orthorhombic GaSb3Se6 (Cmc2_1), iodine substituting for selenium (I_Se) (site 1 of 4), 1 out of 24 by HSE06+D3(BJ) → calculated widest band gap in the vicinity of the Fermi level 0.768 eV, calculated energy separation between the highest filled and lowest empty states 0.000 eV
orthorhombic calcium orthostannate (Ca2SnO4) (Pbam), iridium substituting for tin (Ir_Sn), 1 out of 4 by r²SCANh (remark: doubtful) → calculated widest band gap in the vicinity of the Fermi level 1.442 eV; vs experiment: undoped Ca2SnO4 (Pbam): band gap = 5.05 eV